Computed values

With r²SCAN+U, we obtain for BaCaCoO4 (P21/m) a largest spin moment within a sphere of 2.92 μB.